Calculated properties

formula & symmetry & system & method & result \\
\hline
hexagonal TiPdGe (titanium palladium germanide) & No. 189 & - & r2SCAN, intrinsic part, bands filled at 300 K & spin Hall conductivity in r2SCAN with the spin along its own flow 71 ħ/e S/cm; spin Hall conductivity in r2SCAN 50 ħ/e S/cm \\
orthorhombic ZrTi2N (zirconium titanium nitride) & No. 65 & (021) surface plane & r²SCAN & work function 3.39 eV \\